Computed values

When H at the coincidence interface of Cu(111) with Si-terminated 3C-SiC(111) (most stable site, one solute atom per 0.72 nm², matched at 13:9 surface cells, rotated by 13.9°, SiC strained by -1.4% and -1.4%) is calculated with r2SCAN (remark: an idealized interface, with no sites tried inside the SiC), the nearest Cu neighbour distance from the H solute is 1.64 Å, the nearest Si neighbour distance from the H solute is 2.14 Å, the Bader charge of the H solute is -0.28 e and the atomic volume of the H solute (Voronoi) is 8.1 Å^3.